## CaNi3 (R-3m)
GGA-PBE results
volume: 15 Å³ per atom